Task: estimate the LDA result for hexagonal CsRbMg2Cl6 (P-6m2).
Answer: reciprocal of the direction-averaged inverse hole effective mass 2.032 m₀

Q: What does GGA-PBE give for YInV2O8 (I-4)?
A: The reciprocal of the direction-averaged inverse hole effective mass is 2.317 m₀.